Computed values

When Sr<sub>2</sub>Ca<sub>3</sub>IrPd (P-1) is calculated with HSE06 (remark: doubtful: it includes the strain energy of another functional's geometry), the ΔE<sub>mix</sub> vs. C2/m Sr<sub>2</sub>Ca<sub>3</sub>Ir<sub>2</sub> and C2/m Sr<sub>2</sub>Ca<sub>3</sub>Pd<sub>2</sub> is -12.65 meV per atom.